DFT (r2SCAN) gives Ba2SrPbPt2O6 in Cm (remark: doubtful) a me* of 0.42 m₀.
DFT (PBEsol) gives Be2HgZnS4 in R3m a me* of 0.23 m₀.
DFT (PBEsol) gives BaSb2B2O7 in R32 a me* of 0.63 m₀.
r2SCAN+D3(BJ)-ATM predicts that BeZn4Se5 in R3m has a me* of 0.15 m₀.
DFT (LDA) predicts that NaSrP in F-43m has a me* of 0.20 m₀.
rev-vdW-DF2 gives In2Ga4TeS3Se2 in Cm a me* of 0.25 m₀.
SCAN predicts that NaAlSnPbO6 in R3 has a me* of 0.28 m₀.
DFT (r2SCAN) predicts that Ga2AlBN4 in P3m1 has a me* of 0.30 m₀.
vdW-DF-cx predicts that LaSb2O4Br in P4/mmm has a me* of 0.23 m₀.
MS0 predicts that MgCdBe4Te6 in P3m1 has a me* of 0.43 m₀.
AK13 gives BeMg3S2Te2 in R3m (remark: doubtful) a me* of 0.37 m₀.
DFT (PBEsol) predicts that KNaPH in P3m1 has a me* of 0.27 m₀.
mBJ predicts that ZrPtO4 in I41md (remark: doubtful) has a me* of 0.99 m₀.
TASK predicts that Ga2In2BN5 in Imm2 has a me* of 0.17 m₀.
DFT (r2SCAN) predicts that BaSrCaS3 in C2/m (remark: doubtful) has a me* of 0.44 m₀.
DFT (r2SCAN) predicts that MgAgAsO4 in Cmcm has a me* of 0.34 m₀.